Computed values

| crystal | symmetry | case | functional | remark | vacuum work function [eV] |
|---|---|---|---|---|---|
| orthorhombic Fe$_{2}$Ir | Cmcm, no. 63 | (001) surface plane, 6.0-Å-thick slab | DFT (r2SCAN) | not the ground state; doubtful | 5.0 |
| HfTi$_{2}$Sb | - | thin film exposing the (001) face, around 8 Å in thickness, indices relative to the ordered structure's axes, outermost Ti exchanged for Ta | DFT (PBEsol) | - | 4.4 |
| tetragonal HfRuPtSi$_{2}$ | I-4m2, no. 119 | (100) surface plane, 7.9-Å-thick slab | WC | - | 4.5 |
| TiVRhGa | F-43m | (110) surface, 6.5 Å film | DFT (r2SCAN) | - | 4.4 |
| hexagonal Hf$_{6}$PtTe$_{2}$ | P-62m, no. 189 | (10-10) surface plane, 19.8-Å-thick slab | DFT (r2SCAN) | - | 3.9 |
| orthorhombic GdRu$_{2}$B$_{2}$ | Fddd, no. 70 | (010) surface plane, 6.7-Å-thick slab | DFT (r2SCAN) | - | 4.1 |
| SrNiSi2 | - | (11-20) film, about 10 Å thick (on the ordered crystal's own axes), with Pd for the outermost Ni | vdW-DF2 | - | 3.3 |
| HfTaC2 | P4/nmm | (101) surface, 9.0 Å film | hybrid DFT (HSE06) | - | 4.3 |
| monoclinic Ta$_{2}$NbMo$_{8}$ | C2/m, no. 12 | (001) surface plane, 20.5-Å-thick slab | hybrid DFT (HSE06) | - | 3.7 |
| TiAg$_{2}$Al | - | thin film exposing the (110) face, with a thickness of about 8 Å | hybrid DFT (HSE06) | - | 4.2 |
| rhombohedral LaNi$_{2}$In | R-3m, no. 166 | (10-10) surface plane, 7.7-Å-thick slab | DFT (r2SCAN) | - | 3.0 |
| MnCo | P-3m1 | (10-10) surface, 6.3 Å film | DFT (PBEsol) | doubtful | 4.8 |
| monoclinic Y$_{6}$BS$_{5}$ | C2/m, no. 12 | (100) surface plane, 9.4-Å-thick slab | DFT (r2SCAN) | - | 3.3 |
| Sr6RhGa2 | P-62m | (10-10) surface, 7.6 Å film | r²SCAN+SOC | - | 2.5 |
| trigonal LaAu$_{2}$ZnGa$_{2}$ | P-3m1, no. 164 | (11-20) surface plane, 8.7-Å-thick slab | DFT (r2SCAN) | - | 4.0 |
| hexagonal scandium antimonide | P6$_{3}$/mmc, no. 194 | (11-20) surface plane, 10.2-Å-thick slab | WC | - | 4.1 |
| tetragonal MnPdP | P4/nmm, no. 129 | (100) surface plane, 7.3-Å-thick slab | HSE12s | - | 4.3 |
| Mg$_{3}$PdZn | - | thin film exposing the (110) face, around 9 Å in thickness, indices relative to the ordered structure's axes | DFT (LDA) | - | 3.1 |
| tetragonal V$_{5}$MoMn$_{4}$ | P4/mmm, no. 123 | (110) surface plane, 8.1-Å-thick slab | HISS | - | 4.9 |
| CoIn5 | I4/mcm | (100) surface, 3.5 Å film | DFT (r2SCAN) | doubtful | 3.8 |
| NbSe$_{5}$ | - | Br atom occupying a Se lattice site (Br$_{Se}$) (next to 1 Nb and 2 Se) in a sheet, 1/30 substitution | DFT (PBEsol) | - | 4.3 |
| SrPd$_{2}$Sb$_{2}$ | - | thin film exposing the (100) face, with a thickness of about 14 Å | DFT (r2SCAN) | - | 4.1 |
| tetragonal SrPt$_{2}$GaGe | P4/nmm, no. 129 | (100) surface plane, 4.3-Å-thick slab | DFT (r2SCAN) | - | 3.1 |
| tetragonal Fe$_{4}$Ni$_{5}$ | I4/mmm, no. 139 | (100) surface plane, 15.0-Å-thick slab | HISS | - | 3.8 |